Computed values

r2SCAN meta-GGA predicts that an In atom (with a share of the trapped electrons; neighbours O at 2.20, 2.21, 2.23 and 2.34 Å; nearest metal Ga at 2.82 Å; 4.95 Å from the defect) at an O vacancy holding one H (charge -1; as H on metal; the missing O was bonded to 2 In, 1 Ga and 1 Zn; nearest metals Zn at 2.0 Å, In at 2.2 Å, In at 2.3 Å, Ga at 2.5 Å and Ga at 3.3 Å) in amorphous multicomponent oxide with In, Ga and Zn cations in a mole ratio of 4:1:1 (remark: not checked against measurements; a learned potential made the glass; it may ionize in a larger cell; metals trap two of the electrons, and in HSE06 such forms are almost never as stable as charge +1; without the cell's charged background, about 0.2 eV higher per unit of positive charge; with the core hole its sign may differ) has an initial-state In 1s binding-energy shift (relative to its element's mean in the defect-free film) of 0.22 eV and an initial-state In 1s binding-energy shift (relative to the same atom without the defect) of 0.05 eV. r2SCAN meta-GGA predicts that an In atom (with a share of the trapped electrons; neighbours O at 2.07, 2.16, 2.26, 2.37 and 2.39 Å; nearest metal In at 2.94 Å; 6.71 Å from the defect) at an O vacancy holding one H (charge -1; as H on metal; the missing O was bonded to 3 In and 1 Zn; nearest metals In at 1.8 Å, In at 2.3 Å, Zn at 2.7 Å, In at 3.7 Å and In at 3.8 Å) in amorphous In-Zn oxide (In:Zn = 2:1) (remark: not checked against measurements; a learned potential made the glass; it may ionize in a larger cell; metals trap two of the electrons, and in HSE06 such forms are almost never as stable as charge +1; without the cell's charged background, about 0.2 eV higher per unit of positive charge; with the core hole its sign may differ) has an initial-state In 1s binding-energy shift (relative to its element's mean in the defect-free film) of 0.23 eV and an initial-state In 1s binding-energy shift (relative to the same atom without the defect) of -0.08 eV. r2SCAN meta-GGA predicts that an In atom (bonded to 5 O; 3.00 Å from the defect) at interstitial H (charge -1; as a hydroxyl; nearest metals Zn at 2.6 Å, Zn at 2.6 Å, In at 2.6 Å, In at 2.8 Å and In at 2.8 Å) in amorphous multicomponent oxide with In, Ga and Zn cations in a mole ratio of 2:1:3 (remark: not checked against measurements; a learned potential made the glass; it may ionize in a larger cell; metals trap two of the electrons, and in HSE06 such forms are almost never as stable as charge +1; includes a lasting rearrangement of the glass; without the cell's charged background, about 0.2 eV higher per unit of positive charge; with the core hole its sign may differ) has an initial-state In 1s binding-energy shift (relative to its element's mean in the defect-free film) of 0.29 eV and an initial-state In 1s binding-energy shift (relative to the same atom without the defect) of 0.18 eV. r2SCAN meta-GGA predicts that an In atom (bonded to 6 O; 3.45 Å from the defect) at an O vacancy (charge 0; the missing O was bonded to 3 In; nearest metals In at 1.6 Å, In at 1.9 Å, In at 2.3 Å, In at 3.3 Å and In at 3.5 Å) in In-Ga-O in the amorphous phase (In:Ga at. ratio 2:1) (remark: not checked against measurements; a learned potential made the glass; with the core hole its sign may differ) has an initial-state In 1s binding-energy shift (relative to its element's mean in the defect-free film) of 0.53 eV and an initial-state In 1s binding-energy shift (relative to the same atom without the defect) of -0.06 eV. r2SCAN meta-GGA gives an In atom (bonded to 5 O; 3.81 Å from the defect) at interstitial H (charge -1; as a hydroxyl; nearest metals Ga at 2.4 Å, Ga at 2.5 Å, In at 2.5 Å, Ga at 3.3 Å and Ga at 3.5 Å) in amorphous In-Ga-Zn oxide (In:Ga:Zn = 1:4:1) (remark: not checked against measurements; a learned potential made the glass; the structure isn't a minimum in HSE06; metals trap two of the electrons, and in HSE06 such forms are almost never as stable as charge +1; includes a lasting rearrangement of the glass; without the cell's charged background, about 0.2 eV higher per unit of positive charge; with the core hole its sign may differ) an initial-state In 1s binding-energy shift (relative to its element's mean in the defect-free film) of 0.30 eV and an initial-state In 1s binding-energy shift (relative to the same atom without the defect) of 0.10 eV. r2SCAN meta-GGA gives an In atom (bonded to 5 O; 3.35 Å from the defect) at an O vacancy holding one H (charge -1; as H on metal; the missing O was bonded to 5 Zn; nearest metals Zn at 1.8 Å, Zn at 1.9 Å, Zn at 2.1 Å, Zn at 2.2 Å and Zn at 2.3 Å) in In-Zn-O in the amorphous phase (In:Zn at. ratio 1:2) (remark: not checked against measurements; a learned potential made the glass; it may ionize in a larger cell; metals trap two of the electrons, and in HSE06 such forms are almost never as stable as charge +1; without the cell's charged background, about 0.2 eV higher per unit of positive charge; with the core hole its sign may differ) an initial-state In 1s binding-energy shift (relative to its element's mean in the defect-free film) of -0.03 eV and an initial-state In 1s binding-energy shift (relative to the same atom without the defect) of -0.04 eV. r2SCAN meta-GGA predicts that an In atom (bonded to 6 O; 3.41 Å from the defect) at an O vacancy (charge 0; the missing O was bonded to 4 In; nearest metals In at 2.0 Å, In at 2.1 Å, In at 2.3 Å, In at 2.8 Å and In at 3.4 Å) in amorphous In₂O₃ (a-In₂O₃) (remark: not checked against measurements; a learned potential made the glass; the structure isn't a minimum in HSE06; it may ionize in a larger cell; with the core hole its sign may differ) has an initial-state In 1s binding-energy shift (relative to its element's mean in the defect-free film) of 0.04 eV and an initial-state In 1s binding-energy shift (relative to the same atom without the defect) of 0.23 eV. r2SCAN meta-GGA gives an In atom (bonded to 4 O and 1 H; to 6 O without the defect; 1.85 Å from the defect) at an O vacancy holding one H (charge -1; as H on metal; the missing O was bonded to 3 In and 1 Zn; nearest metals Zn at 1.7 Å, In at 1.9 Å, In at 2.0 Å, In at 2.4 Å and Ga at 3.7 Å) in amorphous multicomponent oxide with In, Ga and Zn cations in a mole ratio of 2:1:1 (remark: not checked against measurements; a learned potential made the glass; it may ionize in a larger cell; metals trap two of the electrons, and in HSE06 such forms are almost never as stable as charge +1; without the cell's charged background, about 0.2 eV higher per unit of positive charge; with the core hole its sign may differ) an initial-state In 1s binding-energy shift (relative to its element's mean in the defect-free film) of -0.22 eV and an initial-state In 1s binding-energy shift (relative to the same atom without the defect) of 0.06 eV.